First-principles data

gaseous Zn(NiPr2), name: (diisopropylamido)zinc by G0W0@ωB97X-D3(BJ)//ωB97X-D3(BJ) (remark: not checked against measurements) => negative of the energy of occupied level 13 relative to vacuum, counted from the highest, degenerate levels grouped 15.0 eV, negative of the energy of occupied level 14 relative to vacuum, counted from the highest, degenerate levels grouped 15.6 eV, negative of the energy of occupied level 15 relative to vacuum, counted from the highest, degenerate levels grouped 16.0 eV, negative of the energy of occupied level 16 relative to vacuum, counted from the highest, degenerate levels grouped 16.6 eV, negative of the energy of occupied level 17 relative to vacuum, counted from the highest, degenerate levels grouped 16.7 eV, negative of the energy of occupied level 18 relative to vacuum, counted from the highest, degenerate levels grouped 16.8 eV
gaseous La(iPrCp)2, name: bis(isopropylcyclopentadienyl)lanthanum by G0W0@ωB97X-D3(BJ)//ωB97X-D3(BJ) (remark: not checked against measurements) => negative of the energy of occupied level 13 relative to vacuum, counted from the highest, degenerate levels grouped 14.3 eV, negative of the energy of occupied level 14 relative to vacuum, counted from the highest, degenerate levels grouped 15.1 eV, negative of the energy of occupied level 15 relative to vacuum, counted from the highest, degenerate levels grouped 16.3 eV, negative of the energy of occupied level 16 relative to vacuum, counted from the highest, degenerate levels grouped 17.0 eV, negative of the energy of occupied level 17 relative to vacuum, counted from the highest, degenerate levels grouped 17.5 eV, negative of the energy of occupied level 18 relative to vacuum, counted from the highest, degenerate levels grouped 19.2 eV
gaseous SiF(NH2)3, name: triaminofluorosilane by G0W0@ωB97X-D3(BJ)//ωB97X-D3(BJ) (remark: not checked against measurements) => negative of the energy of occupied level 13 relative to vacuum, counted from the highest, degenerate levels grouped 26.6 eV, negative of the energy of occupied level 14 relative to vacuum, counted from the highest, degenerate levels grouped 27.4 eV, negative of the energy of occupied level 15 relative to vacuum, counted from the highest, degenerate levels grouped 36.5 eV
gaseous GaMe(Me-amd), name: (N,N'-dimethylacetamidinato)(methyl)gallium by G0W0@ωB97X-D3(BJ)//ωB97X-D3(BJ) (remark: not checked against measurements) => negative of the energy of occupied level 13 relative to vacuum, counted from the highest, degenerate levels grouped 14.6 eV, negative of the energy of occupied level 14 relative to vacuum, counted from the highest, degenerate levels grouped 14.9 eV, negative of the energy of occupied level 15 relative to vacuum, counted from the highest, degenerate levels grouped 15.7 eV, negative of the energy of occupied level 16 relative to vacuum, counted from the highest, degenerate levels grouped 16.4 eV, negative of the energy of occupied level 17 relative to vacuum, counted from the highest, degenerate levels grouped 16.5 eV, negative of the energy of occupied level 18 relative to vacuum, counted from the highest, degenerate levels grouped 17.5 eV
gaseous TeOF, name: fluorooxotellurium by G0W0@ωB97X-D3(BJ)//ωB97X-D3(BJ) (remark: not checked against measurements) => negative of the energy of occupied level 13 relative to vacuum, counted from the highest, degenerate levels grouped 29.7 eV, negative of the energy of occupied level 14 relative to vacuum, counted from the highest, degenerate levels grouped 36.4 eV
gaseous InCl2(NMe3), name: dichloro(trimethylamine)indium by G0W0@ωB97X-D3(BJ)//ωB97X-D3(BJ) (remark: not checked against measurements) => negative of the energy of occupied level 13 relative to vacuum, counted from the highest, degenerate levels grouped 15.2 eV, negative of the energy of occupied level 14 relative to vacuum, counted from the highest, degenerate levels grouped 17.1 eV, negative of the energy of occupied level 15 relative to vacuum, counted from the highest, degenerate levels grouped 17.6 eV, negative of the energy of occupied level 16 relative to vacuum, counted from the highest, degenerate levels grouped 20.9 eV, negative of the energy of occupied level 17 relative to vacuum, counted from the highest, degenerate levels grouped 23.2 eV, negative of the energy of occupied level 18 relative to vacuum, counted from the highest, degenerate levels grouped 23.9 eV
gaseous RhOCl2, name: dichlorooxorhodium by G0W0@ωB97X-D3(BJ)//ωB97X-D3(BJ) (remark: not checked against measurements) => negative of the energy of occupied level 13 relative to vacuum, counted from the highest, degenerate levels grouped 14.8 eV, negative of the energy of occupied level 14 relative to vacuum, counted from the highest, degenerate levels grouped 16.3 eV, negative of the energy of occupied level 15 relative to vacuum, counted from the highest, degenerate levels grouped 16.5 eV, negative of the energy of occupied level 16 relative to vacuum, counted from the highest, degenerate levels grouped 16.8 eV, negative of the energy of occupied level 17 relative to vacuum, counted from the highest, degenerate levels grouped 25.3 eV, negative of the energy of occupied level 18 relative to vacuum, counted from the highest, degenerate levels grouped 30.0 eV
gaseous GaMe(NEt2), name: (diethylamido)(methyl)gallium by G0W0@ωB97X-D3(BJ)//ωB97X-D3(BJ) (remark: not checked against measurements) => negative of the energy of occupied level 13 relative to vacuum, counted from the highest, degenerate levels grouped 19.0 eV, negative of the energy of occupied level 14 relative to vacuum, counted from the highest, degenerate levels grouped 20.4 eV, negative of the energy of occupied level 15 relative to vacuum, counted from the highest, degenerate levels grouped 21.8 eV, negative of the energy of occupied level 16 relative to vacuum, counted from the highest, degenerate levels grouped 22.7 eV, negative of the energy of occupied level 17 relative to vacuum, counted from the highest, degenerate levels grouped 24.3 eV, negative of the energy of occupied level 18 relative to vacuum, counted from the highest, degenerate levels grouped 24.3 eV
gaseous BH(tBu)2, name: bis(tert-butyl)borane by G0W0@ωB97X-D3(BJ)//ωB97X-D3(BJ) (remark: not checked against measurements) => negative of the energy of occupied level 13 relative to vacuum, counted from the highest, degenerate levels grouped 22.2 eV, negative of the energy of occupied level 14 relative to vacuum, counted from the highest, degenerate levels grouped 25.2 eV
gaseous Pt(CO)3(PMe3), name: tricarbonyl(trimethylphosphine)platinum by G0W0@ωB97X-D3(BJ)//ωB97X-D3(BJ) (remark: not checked against measurements) => negative of the energy of occupied level 13 relative to vacuum, counted from the highest, degenerate levels grouped 18.5 eV, negative of the energy of occupied level 14 relative to vacuum, counted from the highest, degenerate levels grouped 18.9 eV, negative of the energy of occupied level 15 relative to vacuum, counted from the highest, degenerate levels grouped 22.9 eV, negative of the energy of occupied level 16 relative to vacuum, counted from the highest, degenerate levels grouped 24.8 eV, negative of the energy of occupied level 17 relative to vacuum, counted from the highest, degenerate levels grouped 34.3 eV
gaseous Rh(MeCp)(cod), name: (1,5-cyclooctadiene)(methylcyclopentadienyl)rhodium by G0W0@ωB97X-D3(BJ)//ωB97X-D3(BJ) (remark: not checked against measurements) => negative of the energy of occupied level 13 relative to vacuum, counted from the highest, degenerate levels grouped 12.8 eV, negative of the energy of occupied level 14 relative to vacuum, counted from the highest, degenerate levels grouped 13.3 eV, negative of the energy of occupied level 15 relative to vacuum, counted from the highest, degenerate levels grouped 13.7 eV, negative of the energy of occupied level 16 relative to vacuum, counted from the highest, degenerate levels grouped 14.3 eV, negative of the energy of occupied level 17 relative to vacuum, counted from the highest, degenerate levels grouped 14.5 eV, negative of the energy of occupied level 18 relative to vacuum, counted from the highest, degenerate levels grouped 15.1 eV
gaseous Nb(NEt2)2, name: bis(diethylamido)niobium by G0W0@ωB97X-D3(BJ)//ωB97X-D3(BJ) (remark: not checked against measurements) => negative of the energy of occupied level 13 relative to vacuum, counted from the highest, degenerate levels grouped 14.3 eV, negative of the energy of occupied level 14 relative to vacuum, counted from the highest, degenerate levels grouped 15.4 eV, negative of the energy of occupied level 15 relative to vacuum, counted from the highest, degenerate levels grouped 15.7 eV, negative of the energy of occupied level 16 relative to vacuum, counted from the highest, degenerate levels grouped 16.0 eV, negative of the energy of occupied level 17 relative to vacuum, counted from the highest, degenerate levels grouped 18.7 eV, negative of the energy of occupied level 18 relative to vacuum, counted from the highest, degenerate levels grouped 20.5 eV
gaseous CFCl2, name: dichlorofluoromethyl radical by G0W0@ωB97X-D3(BJ)//ωB97X-D3(BJ) (remark: not checked against measurements) => negative of the energy of occupied level 13 relative to vacuum, counted from the highest, degenerate levels grouped 18.2 eV, negative of the energy of occupied level 14 relative to vacuum, counted from the highest, degenerate levels grouped 18.5 eV, negative of the energy of occupied level 15 relative to vacuum, counted from the highest, degenerate levels grouped 21.5 eV, negative of the energy of occupied level 16 relative to vacuum, counted from the highest, degenerate levels grouped 21.9 eV, negative of the energy of occupied level 17 relative to vacuum, counted from the highest, degenerate levels grouped 26.5 eV, negative of the energy of occupied level 18 relative to vacuum, counted from the highest, degenerate levels grouped 28.4 eV
gaseous Cu(O2CH)2, name: bis(formato)copper by G0W0@ωB97X-D3(BJ)//ωB97X-D3(BJ) (remark: not checked against measurements) => negative of the energy of occupied level 13 relative to vacuum, counted from the highest, degenerate levels grouped 14.0 eV, negative of the energy of occupied level 14 relative to vacuum, counted from the highest, degenerate levels grouped 14.2 eV, negative of the energy of occupied level 15 relative to vacuum, counted from the highest, degenerate levels grouped 14.4 eV, negative of the energy of occupied level 16 relative to vacuum, counted from the highest, degenerate levels grouped 14.8 eV, negative of the energy of occupied level 17 relative to vacuum, counted from the highest, degenerate levels grouped 15.9 eV, negative of the energy of occupied level 18 relative to vacuum, counted from the highest, degenerate levels grouped 16.1 eV
gaseous Ti(MeCp)Cl3, name: trichloro(methylcyclopentadienyl)titanium by G0W0@ωB97X-D3(BJ)//ωB97X-D3(BJ) (remark: not checked against measurements) => negative of the energy of occupied level 13 relative to vacuum, counted from the highest, degenerate levels grouped 15.4 eV, negative of the energy of occupied level 14 relative to vacuum, counted from the highest, degenerate levels grouped 17.7 eV, negative of the energy of occupied level 15 relative to vacuum, counted from the highest, degenerate levels grouped 18.7 eV, negative of the energy of occupied level 16 relative to vacuum, counted from the highest, degenerate levels grouped 19.1 eV, negative of the energy of occupied level 17 relative to vacuum, counted from the highest, degenerate levels grouped 22.3 eV, negative of the energy of occupied level 18 relative to vacuum, counted from the highest, degenerate levels grouped 23.6 eV
gaseous Co(OMe)2, name: dimethoxocobalt by G0W0@ωB97X-D3(BJ)//ωB97X-D3(BJ) (remark: not checked against measurements) => negative of the energy of occupied level 13 relative to vacuum, counted from the highest, degenerate levels grouped 14.9 eV, negative of the energy of occupied level 14 relative to vacuum, counted from the highest, degenerate levels grouped 15.3 eV, negative of the energy of occupied level 15 relative to vacuum, counted from the highest, degenerate levels grouped 15.3 eV, negative of the energy of occupied level 16 relative to vacuum, counted from the highest, degenerate levels grouped 15.4 eV, negative of the energy of occupied level 17 relative to vacuum, counted from the highest, degenerate levels grouped 16.2 eV, negative of the energy of occupied level 18 relative to vacuum, counted from the highest, degenerate levels grouped 16.5 eV